Computed values

1. polar orthorhombic HfO2 (Pca2_1), Sc-Ti pair (Sc_Hf–Ti_Hf), charge 0, spin 1/2, about C1 symmetry, nucleus: Ti with 7 O at 1.98 to 2.28 Å, part of the defect, 2.03 Å from the atom with the most spin: r2SCAN on HSE06 geometries (remark: not checked against measurements; a lower, rearranged state exists; the electron may be partly the host's own) CQ(⁴⁷Ti) 23.5 MHz
2. otherwise clean Si0.5Ge0.5(001)-(2×1) coherently strained to Si (−2.0% strain), reaction NH* → N* + H* (decomposition of an adsorbed fragment; the group's H moves to a surface Ge atom that is two bonds from its site) bridging the two atoms of one dimer (Si and Si), 2.36 nm² simulation cell: HSE06-D3(BJ)//r2SCAN+rVV10 (remark: r2SCAN+rVV10 missed its lab check on barriers; one random arrangement of the alloy) forward reaction barrier, Ea,fwd 2.25 eV, reverse activation energy 1.92 eV
3. α-cristobalite SiO2(101) with 4.9 single silanols per nm², reaction O-H* + B(OMe)3 → O-B(OMe)2* + MeOH (first ligand exchange), 1.63 nm² cell: transition-state theory on rev-vdW-DF2//r2SCAN+rVV10 (remark: r2SCAN+rVV10 missed its lab check on barriers) common logarithm of the rate coefficient in s⁻¹ for reaction from the adsorbed state at T = 100 °C 0.5, common logarithm of the rate coefficient in s⁻¹ for reaction from the adsorbed state at T = 200 °C 2.9, common logarithm of the rate coefficient in s⁻¹ for reaction from the adsorbed state at T = 300 °C 4.3, common logarithm of the rate coefficient in s⁻¹ for reaction from the adsorbed state at T = 400 °C 5.4
4. Al(N(CH3)2)I adsorbed on Al/Cu-terminated θ-CuAl2(101): rev-vdW-DF2 sum of net atomic Bader charges over the adsorbate -0.07 e, ΔΦ_ads at an area of 1.41 nm² per adsorbate -0.15 eV, maximum harmonic vibrational wavenumber of the adsorbate 3001 cm-1
5. MgZn3Se4 (P-43m), Si in an interstitial position (Si_i), chemically ordered alloy: DD-RSH-CAM (remark: a lower state may be missing; a charge may not be stable; this method missed its lab check on levels) PL band width W(300 K) for hole capture by the +1 state 0.62 eV
6. an extra Tl atom in porous organosilicate glass (SiCOH) with two methyl groups to three Si, mean over cells' lowest sites: PBEsol on r2SCAN geometries (remark: not checked against measurements; the glass is a bond-switching model; inside a band) trap level Et − Ev (+2/+1) -1.32 eV
7. clean Si-Co-Si trilayer-terminated CoSi2(111), reacted SiBr4 (split into Br2Si (on Co and Si) and 2 × Br (on Co and Si)), areal coverage of 0.91 per square nanometer: r2SCAN on r2SCAN+rVV10 geometries (remark: other products may be lower) surface work function in the presence of the adsorbate 5.09 eV
8. diamond cubic Si (Fd-3m), interstitial Pd, neutral, 1e20 defects/cm³: HSE06 (partly with r2SCAN force constants) + T-matrix and Boltzmann transport (remark: the same calculation in r2SCAN missed its lab check; rough, as an atom is too loosely held to be harmonic) mean phonon-defect scattering rate τ⁻¹ at a frequency of 1 THz 46 ns⁻¹, mean phonon-defect scattering rate τ⁻¹ at a frequency of 1.5 THz 20 ns⁻¹, mean phonon-defect scattering rate τ⁻¹ at a frequency of 2 THz 11 ns⁻¹, mean phonon-defect scattering rate τ⁻¹ at a frequency of 3 THz 18 ns⁻¹, mean phonon-defect scattering rate τ⁻¹ at a frequency of 4 THz 67 ns⁻¹, mean phonon-defect scattering rate τ⁻¹ at a frequency of 6 THz 97 ns⁻¹
9. hexagonal BN, B-Si pair (B_N–Si_B), at the measured lattice, charge 0, spin 1/2, about Cs symmetry, nucleus: B with 2 N at 1.45 to 1.46 Å and 1 B at 1.61 Å, 1.61 Å from the atom with the most spin, mean of 2 alike: hybrid DFT (HSE06) ¹¹B quadrupolar coupling constant CQ 4.27 MHz, asymmetry parameter η 0.33, net unpaired spin inside the atomic Voronoi polyhedron 0.058 electrons, s contribution to the site's PAW-sphere spin magnetisation -0.003 electrons, net p-electron spin within the atom's projector augmented-wave sphere 0.013 electrons
10. gas-phase dissociative ionization e⁻ + WCl5(OtBu) → WCl5⁺ + OtBu + 2 e⁻: PBE0-D3(BJ)//ωB97X-D3(BJ) (remark: not checked against measurements) thermodynamic threshold (T = 0 K) 11.48 eV
11. gallium dangling bond back-bonded to three N atoms with an Br atom added, near the interface of Si3N4 on the polar faces of GaN, Ga-face GaN(0001)/Si3N4, interface no. 1, 0.6 Å on the GaN side: TASK (remark: one site in one model; shallow levels aren't counted; a lower structure may be missing; the passivant also bonds to other atoms; the carrier is trapped on other atoms nearby) energetically favoured charge state with EF at the top of the GaN valence band 1 e, lowest-energy charge state with the Fermi level at the GaN CBM 0.00 e
12. gas-phase dissociative electron attachment e⁻ + Sc(OH)(OiPr)2 → Sc(OiPr)2 + OH⁻: ωB97M-V//ωB97X-D3(BJ) (remark: not checked against measurements) thermodynamic threshold (T = 0 K) 3.69 eV